[DFT-PBEsol] RuCoAl₂ in No. 123 (remark: without LO-TO splitting): top optical phonon = 387 cm-1
[DFT-PBE] Li₂AuGe in No. 216 (remark: without LO-TO splitting): top optical phonon = 378 cm-1